Computed values

Task: estimate the PBEsol result for CsSb$_4$F$_{13}$ in I$\bar{4}$.
Answer: Debye temperature from elastic constants 168.9 K

Q: What does PBEsol give for TaSiC$_2$ in R3m (constrained to the TiSiC$_2$ lattice)?
A: The Debye temperature from elastic constants is 490.2 K.

Q: What does PET-OMat-S (machine-learned potential) give for CdCoSeTe in Cm?
A: The Debye temperature from elastic constants is 160.8 K.

Q: What does PBE+D4 give for Al2PAs in R3m?
A: The Debye temperature from elastic constants is 455.3 K.